We ran DFT (LDA) on Al₇Ni₂Co₃Pt₂ (P2/m) (remark: doubtful: it includes the strain energy of another functional's geometry) and found that its enthalpy of mixing ΔH_mix from the P2/m end members Pt₂Ni₅Al₇ and Pt₂Co₅Al₇ is 16.21 meV/atom.